First-principles data

Within DFT-PBEsol, Cu₂InGaSe₂S₂ (space group Fmm2, #42) (remark: without LO-TO splitting) is found to have a highest phonon wavenumber at q = 0 (without LO–TO splitting) of 324 cm^-1.
Mo3Ir (space group Pm-3n) (at 2.5 GPa) was studied in HSEsol (remark: without LO-TO splitting), where its highest phonon wavenumber at q = 0 (without LO–TO splitting) equals 234 cm^-1.
Within DFT-PBEsol, SrCaNCl (space group P6̄m2, #187) (remark: without LO-TO splitting) is found to have a highest phonon wavenumber at q = 0 (without LO–TO splitting) of 480 cm^-1.
InGa2Al2Sb5 (space group R3m) was studied in DFT-PBEsol (remark: without LO-TO splitting), where its highest phonon wavenumber at q = 0 (without LO–TO splitting) equals 320 cm^-1.
CaMg2S3 (space group P-3m1) was studied in DFT (r2SCAN) (remark: without LO-TO splitting), where its highest phonon wavenumber at q = 0 (without LO–TO splitting) equals 373 cm^-1.
KLiCu₂Br₄ (space group I222, #23) (-0.5% uniaxial strain parallel to [010]) was studied in PBEsol+D3 (remark: without LO-TO splitting), where its highest phonon wavenumber at q = 0 (without LO–TO splitting) equals 357 cm^-1.
WZr₄TiN₆ (space group P4mm, #99) was studied in PET-OMat-S (machine-learned potential) (remark: without LO-TO splitting), where its highest phonon wavenumber at q = 0 (without LO–TO splitting) equals 589 cm^-1.
Within DFT-PBEsol, Cu₄SnAs₁₀ (space group R3m, #160) (remark: without LO-TO splitting) is found to have a highest phonon wavenumber at q = 0 (without LO–TO splitting) of 276 cm^-1.